Simulation summary

HfS2 (hafnium disulfide), 2D form, +3% biaxial strain in its plane
functional: HSE06@PBE
calculated lowest direct band-gap energy E_dir: 3.243 eV

Ga6TeSe2S3, 2D form, +0.8% uniaxial strain along a shortest lattice vector
functional: optB88-vdW
remark: doubtful
conduction band minimum below the vacuum level: 4.16 eV